{"compound": "a-HfO2 (6.7 OH/nm²)", "system": "reaction O-H* + HfCl4 → O-HfCl3* + HCl at a full inhibitor layer of CF3C2H4SH (bound by CF3C2H4SH + OH* → C3H4SF3* + H2O; 3.3 per nm²), 1.19 nm² surface unit cell, gas-phase pressure of 10 Pa", "method": "transition-state theory on rev-vdW-DF2//r²SCAN+rVV10", "remark": "not checked against measurements; an unconfirmed saddle; one patch of a glass that a learned potential made; the separated products may be too high; with estimated vibrations", "log10 of the net rate per site in s⁻¹, ignoring competing reactions (150 °C)": 3.4, "log10 of the net rate per site in s⁻¹, ignoring competing reactions (250 °C)": 2.7, "log10 of the net rate per site in s⁻¹, ignoring competing reactions (350 °C)": 2.1}